compound; symmetry; system; method; calculated min. direct gap [eV]; lab value
rutile SnO2; -; uniaxial strain ε = -0.75% along [001]; HSE06@PBE; 2.400; unstrained SnO2 (tetragonal, P42/mnm): band gap = 3.6 eV
AlCl3; C2/m; uniaxial strain ε = +0.5% along [010]; PBE0; 7.413; -